wolframite-type scandium niobate by r²SCAN => elongation of the equilibrium morphology 1.225, flatness of the minimum-surface-energy crystal shape 1.2, Wulff area ratio A_{hkl}/A_total for the dominant form 23 %, area-weighted mean surface energy from the Wulff construction 1.15 J/m², ΔE_f (5 nm particle) -3.264 eV per atom, ECS sphericity 0.93
MgPd6Sn (space group P4/mmm) by r²SCAN+rVV10 => elongation of the equilibrium morphology 1.01, flatness of the minimum-surface-energy crystal shape 1, area-weighted mean surface energy from the Wulff construction 1.658 J/m², ΔE_f (5 nm particle) -0.281 eV per atom, ECS sphericity 0.94
InMo3Te3 (space group P63/m) by r²SCAN+rVV10 => elongation of the equilibrium morphology 4.07, flatness of the minimum-surface-energy crystal shape 1, area-weighted mean surface energy from the Wulff construction 0.355 J/m², ΔE_f (5 nm particle) -0.190 eV per atom, ECS sphericity 0.75
ScTi3As2 (space group I4mm) by r²SCAN => elongation of the equilibrium morphology 1, flatness of the minimum-surface-energy crystal shape 1.059, area-weighted mean surface energy from the Wulff construction 1.49 J/m², ΔE_f (5 nm particle) -0.813 eV per atom, ECS sphericity 0.93
MnGeO3 (manganese metagermanate) (space group C2/c) by r²SCAN+U => elongation of the equilibrium morphology 1.27, flatness of the minimum-surface-energy crystal shape 1.182, Wulff area ratio A_{hkl}/A_total for the dominant form 44 %, area-weighted mean surface energy from the Wulff construction 0.86 J/m², ΔE_f (5 nm particle) -1.910 eV per atom, ECS sphericity 0.89
LaNiO2 (space group P4/mmm) by r²SCAN => elongation of the equilibrium morphology 1, flatness of the minimum-surface-energy crystal shape 1.29, Wulff area ratio A_{hkl}/A_total for the dominant form 36.2 %, area-weighted mean surface energy from the Wulff construction 1.19 J/m², ΔE_f (5 nm particle) -2.329 eV per atom, ECS sphericity 0.95
ScTi2Pb (space group Cmcm) by r²SCAN => elongation of the equilibrium morphology 1, flatness of the minimum-surface-energy crystal shape 1.87, Wulff area ratio A_{hkl}/A_total for the dominant form 43 %, area-weighted mean surface energy from the Wulff construction 1.22 J/m², ΔE_f (5 nm particle) -0.106 eV per atom, ECS sphericity 0.86
YTaB4 (space group P6/mmm) by r²SCAN => elongation of the equilibrium morphology 1, flatness of the minimum-surface-energy crystal shape 1.03, Wulff area ratio A_{hkl}/A_total for the dominant form 47 %, area-weighted mean surface energy from the Wulff construction 2.595 J/m², ΔE_f (5 nm particle) -0.580 eV per atom, ECS sphericity 0.96